Crystal, Space group, Theory, Result
La2CaO4, Fd-3m, r2SCAN shifted to the HSE06 gap, static index of refraction (electronic only) 1.87; optical permittivity ε_opt 3.51; refractive index n (λ = 589 nm) 1.91; V-number 36; optical absorption edge at 1 μm⁻¹ (direct transitions only) 5.47 eV; calculated absorption onset energy minus bandgap 0.20 eV
Be2MgCs2S4, C2/m, r2SCAN shifted to the HSE06 gap, static index of refraction (electronic only) 2.08; optical permittivity ε_opt 4.33; refractive index n (λ = 589 nm) 2.14; long-wavelength Δn 0.022; 589 nm birefringence 0.022; V-number 25